Compound, Space group, Functional, Result
Ba5Pt2Zn5, C2/m, r²SCAN, average volume of barium atoms by Bader partitioning 30.9 Å^3; average volume of platinum atoms by Bader partitioning 32.0 Å^3; average volume of zinc atoms by Bader partitioning 31.3 Å^3
AlSiP3, Pnma, r²SCAN, average volume of aluminum atoms by Bader partitioning 5.8 Å^3; average volume of silicon atoms by Bader partitioning 8.4 Å^3; average volume of phosphorus atoms by Bader partitioning 24.9 Å^3
Al9 Mn3 Y2, Cmcm, r²SCAN, average volume of yttrium atoms by Bader partitioning 15.8 Å^3; average volume of manganese atoms by Bader partitioning 21.5 Å^3; average volume of aluminum atoms by Bader partitioning 15.8 Å^3
Bi1 Cr1 Se2, R-3m, r2SCAN+rVV10, average volume of bismuth atoms by Bader partitioning 33.4 Å^3; average volume of chromium atoms by Bader partitioning 10.3 Å^3; average volume of selenium atoms by Bader partitioning 26.9 Å^3
Ca(N3)2, Fddd, r²SCAN, average volume of calcium atoms by Bader partitioning 12.4 Å^3; average volume of nitrogen atoms by Bader partitioning 13.3 Å^3
TlBrCl4, C2/c, r2SCAN+rVV10, average volume of thallium atoms by Bader partitioning 17.8 Å^3; average volume of bromine atoms by Bader partitioning 33.6 Å^3; average volume of chlorine atoms by Bader partitioning 30.6 Å^3
ilmenite-type cadmium metagermanate, -, r²SCAN, average volume of cadmium atoms by Bader partitioning 14.0 Å^3; average volume of germanium atoms by Bader partitioning 6.3 Å^3; average volume of oxygen atoms by Bader partitioning 12.1 Å^3
Ag1 Ba4 In2, I4/mmm, r²SCAN, average volume of barium atoms by Bader partitioning 35.4 Å^3; average volume of silver atoms by Bader partitioning 46.7 Å^3; average volume of indium atoms by Bader partitioning 54.0 Å^3
ordered Ba0.4Ca0.6AlSi, P-6m2, r²SCAN, average volume of barium atoms by Bader partitioning 28.9 Å^3; average volume of calcium atoms by Bader partitioning 14.8 Å^3; average volume of aluminum atoms by Bader partitioning 14.6 Å^3; average volume of silicon atoms by Bader partitioning 38.0 Å^3
Ba1 Co1 Ga4, Pmma, r²SCAN, average volume of barium atoms by Bader partitioning 27.3 Å^3; average volume of cobalt atoms by Bader partitioning 15.0 Å^3; average volume of gallium atoms by Bader partitioning 19.6 Å^3
Zr6AgAs2, P-62m, r²SCAN, average volume of zirconium atoms by Bader partitioning 18.0 Å^3; average volume of silver atoms by Bader partitioning 24.7 Å^3; average volume of arsenic atoms by Bader partitioning 25.8 Å^3
Au4 Li15, I-43d, r²SCAN, average volume of lithium atoms by Bader partitioning 4.0 Å^3; average volume of gold atoms by Bader partitioning 63.0 Å^3
Ca1 Y2 Zn2, P4/mbm, r²SCAN, average volume of calcium atoms by Bader partitioning 17.1 Å^3; average volume of yttrium atoms by Bader partitioning 21.9 Å^3; average volume of zinc atoms by Bader partitioning 34.7 Å^3
Mg3 Pt12 Sn1, P4/mmm, r²SCAN, average volume of magnesium atoms by Bader partitioning 4.9 Å^3; average volume of platinum atoms by Bader partitioning 18.2 Å^3; average volume of tin atoms by Bader partitioning 13.3 Å^3
ordered Na0.5Li0.5BeF3, C2/c, r²SCAN, average volume of sodium atoms by Bader partitioning 7.8 Å^3; average volume of lithium atoms by Bader partitioning 3.3 Å^3; average volume of beryllium atoms by Bader partitioning 1.3 Å^3; average volume of fluorine atoms by Bader partitioning 16.0 Å^3
Ti2Ru, I4/mmm, r²SCAN, average volume of titanium atoms by Bader partitioning 11.9 Å^3; average volume of ruthenium atoms by Bader partitioning 21.4 Å^3
In3 Rh9 Si2 Y3, P-62m, r²SCAN, average volume of yttrium atoms by Bader partitioning 14.1 Å^3; average volume of rhodium atoms by Bader partitioning 19.5 Å^3; average volume of indium atoms by Bader partitioning 16.2 Å^3; average volume of silicon atoms by Bader partitioning 10.6 Å^3
Al3 Mn1 Pt4 Y2, P-4m2, r²SCAN, average volume of yttrium atoms by Bader partitioning 15.4 Å^3; average volume of manganese atoms by Bader partitioning 12.8 Å^3; average volume of platinum atoms by Bader partitioning 29.4 Å^3; average volume of aluminum atoms by Bader partitioning 7.0 Å^3
La3RhAl, C2/m, r²SCAN, average volume of lanthanum atoms by Bader partitioning 27.4 Å^3; average volume of rhodium atoms by Bader partitioning 28.4 Å^3; average volume of aluminum atoms by Bader partitioning 33.7 Å^3
Sc2NiCuGa4, Amm2, r²SCAN, average volume of scandium atoms by Bader partitioning 11.4 Å^3; average volume of nickel atoms by Bader partitioning 15.8 Å^3; average volume of copper atoms by Bader partitioning 15.8 Å^3; average volume of gallium atoms by Bader partitioning 17.4 Å^3
B3 F12 Mg1, P63/m, r2SCAN+rVV10, average volume of magnesium atoms by Bader partitioning 4.8 Å^3; average volume of boron atoms by Bader partitioning 1.0 Å^3; average volume of fluorine atoms by Bader partitioning 13.3 Å^3
CoGe4, P3121, r²SCAN, average volume of cobalt atoms by Bader partitioning 12.3 Å^3; average volume of germanium atoms by Bader partitioning 17.1 Å^3
Cr3 Si1 Ti2, R-3m, r²SCAN, average volume of titanium atoms by Bader partitioning 10.6 Å^3; average volume of chromium atoms by Bader partitioning 13.7 Å^3; average volume of silicon atoms by Bader partitioning 17.1 Å^3
Au1 Gd1 La2 O6, P-1, r²SCAN, average volume of lanthanum atoms by Bader partitioning 18.2 Å^3; average volume of gadolinium atoms by Bader partitioning 15.2 Å^3; average volume of gold atoms by Bader partitioning 18.5 Å^3; average volume of oxygen atoms by Bader partitioning 14.0 Å^3
Au1 Pt5 Y6, Cmmm, r²SCAN, average volume of yttrium atoms by Bader partitioning 14.5 Å^3; average volume of platinum atoms by Bader partitioning 28.4 Å^3; average volume of gold atoms by Bader partitioning 27.6 Å^3
Eu1 Np1 P2, R-3m, r²SCAN, average volume of europium atoms by Bader partitioning 19.5 Å^3; average volume of neptunium atoms by Bader partitioning 20.9 Å^3; average volume of phosphorus atoms by Bader partitioning 29.3 Å^3
Ce5 P12 Ru19, P-62m, r²SCAN, average volume of cerium atoms by Bader partitioning 17.8 Å^3; average volume of ruthenium atoms by Bader partitioning 15.2 Å^3; average volume of phosphorus atoms by Bader partitioning 13.5 Å^3
MnF4 (manganese tetrafluoride), Pnma, r2SCAN+U+rVV10, average volume of manganese atoms by Bader partitioning 6.4 Å^3; average volume of fluorine atoms by Bader partitioning 13.8 Å^3
bilayer lanthanum nickelate-2222, Cmcm, r2SCAN+U, average volume of lanthanum atoms by Bader partitioning 17.8 Å^3; average volume of nickel atoms by Bader partitioning 7.6 Å^3; average volume of oxygen atoms by Bader partitioning 11.9 Å^3
Bi4 Mg1 S7, Cm, r2SCAN+rVV10, average volume of bismuth atoms by Bader partitioning 22.4 Å^3; average volume of magnesium atoms by Bader partitioning 5.9 Å^3; average volume of sulfur atoms by Bader partitioning 28.5 Å^3
AcCr3(BO3)4, R32, r2SCAN+U, average volume of chromium atoms by Bader partitioning 7.8 Å^3; average volume of actinium atoms by Bader partitioning 19.9 Å^3; average volume of boron atoms by Bader partitioning 1.5 Å^3; average volume of oxygen atoms by Bader partitioning 12.9 Å^3
Cl6 Cu2 Tc1, R-3, r2SCAN+rVV10, average volume of copper atoms by Bader partitioning 14.4 Å^3; average volume of technetium atoms by Bader partitioning 12.7 Å^3; average volume of chlorine atoms by Bader partitioning 24.8 Å^3